Simulation summary

We ran ωB97X-D3(BJ) on gaseous SnF4(PMe3) (name: tetrafluoro(trimethylphosphine)tin) and found that its largest F–Sn–P bond angle is 180 degrees.